Computed values

thermal ALD of Co on Co(0001) from Co(EtCp)2 and NH₃, doses: 10 Pa for 2 s then 100 Pa for 10 s, with 5 s purges by a mean-field microkinetic model on rev-vdW-DF2 (worse than guessing on published processes) (remark: this model missed its lab check; the model has no sink for the precursor's carbon, so any that stays limits growth; saturation is unsure, as dense layers rebuild the surface; self-limited growth, with solid C favoured) => net Co growth per cycle (400 °C) 0.88 atoms/nm²
thermally activated atomic layer deposition of CoSi₂ on (110)-oriented, Co/Si-terminated CoSi₂ via alternating pulses of Co(acac)3 (first) and SiH₄ (second), doses: 10 Pa for 2 s then 100 Pa for 10 s, with 5 s purges, acac: acetylacetonate by a mean-field microkinetic model on r²SCAN+rVV10//rev-vdW-DF2 (worse than guessing on published processes) (remark: this model missed its lab check; the model has no sink for the precursor's carbon, so any that stays limits growth; no growth of CoSi2, with solid SiC favoured; that may be false, as this functional puts deposition too far uphill) => net Co growth per cycle (100 °C) 0.00 atoms/nm², net Si growth per cycle (100 °C) 0.00 atoms/nm², net Co growth per cycle (200 °C) 0.00 atoms/nm², net Si growth per cycle (200 °C) 0.00 atoms/nm², net Co growth per cycle (300 °C) 0.00 atoms/nm², net Si growth per cycle (300 °C) 0.00 atoms/nm²